tetragonal CdCuOS [P4/nmm], (100)-plane biaxial strain: +1.5%, cell clamped out of plane by DFT (PBEsol) → density of states within about 0.2 eV of the Fermi level 0.301 states/eV per atom, energy relative to the unstrained cell 3.309 meV/atom, mean in-plane stress, positive in tension 2.143 GPa
Ta3NbAsSb3 [Cm] by HSE06 hybrid DFT → density of states within about 0.2 eV of the Fermi level 0.185 states/eV per atom